We ran r2SCAN+rVV10 on C16H10Br2F4N6O2 (No. 2) and found that its bulk modulus is 15 GPa. When TaCoB2 (No. 62) is calculated with r2SCAN, the bulk modulus is 314 GPa. We ran r2SCAN on BaMg4Sn3 (No. 123) and found that its bulk modulus is 43 GPa. When Sr2Pd6SnB (No. 166) is calculated with r2SCAN, the bulk modulus is 97 GPa. When WPd6Pt2 (No. 12) is calculated with r2SCAN, the bulk modulus is 222 GPa. When Rb2MgCdAs2 (No. 115) is calculated with r2SCAN+rVV10, the bulk modulus is 29 GPa. We ran r2SCAN on MgCoNi (Amm2) and found that its bulk modulus is 128 GPa. When Ba3MgPt2O9 (No. 194) is calculated with r2SCAN, the bulk modulus is 114 GPa. We ran r2SCAN on VRhB3 (Cmcm) and found that its bulk modulus is 302 GPa. We ran r2SCAN on La2PtCu3Ga4 (No. 115) and found that its bulk modulus is 99 GPa. We ran r2SCAN on HfIr5Al4 (No. 123) and found that its bulk modulus is 247 GPa. When Ag2AuSn (No. 119) is calculated with r2SCAN, the bulk modulus is 94 GPa. When defect chalcopyrite cobalt thiogallate is calculated with r2SCAN, the bulk modulus is 51 GPa. We ran r2SCAN on NbVCo (No. 38) and found that its bulk modulus is 195 GPa. We ran r2SCAN on SrPd4As3 (No. 123) and found that its bulk modulus is 105 GPa. When ZrNi2Zn (No. 194) is calculated with r2SCAN, the bulk modulus is 158 GPa. We ran r2SCAN+rVV10 on SrCaZnAs2 (No. 36) and found that its bulk modulus is 51 GPa. When Ti4FeZn3 (No. 123) is calculated with r2SCAN, the bulk modulus is 122 GPa. When Ni3Ir2Zn2 (No. 12) is calculated with r2SCAN, the bulk modulus is 202 GPa. We ran r2SCAN on Mo5Al22 (No. 43) and found that its bulk modulus is 133 GPa. We ran r2SCAN+rVV10 on Ba8IrZn2 (No. 12) and found that its bulk modulus is 11 GPa. We ran r2SCAN on SrLa3Mg4 (No. 47) and found that its bulk modulus is 30 GPa. We ran r2SCAN on defect chalcopyrite HgAl2S4 and found that its bulk modulus is 44 GPa. When Y5Co2Rh (No. 140) is calculated with r2SCAN, the bulk modulus is 70 GPa.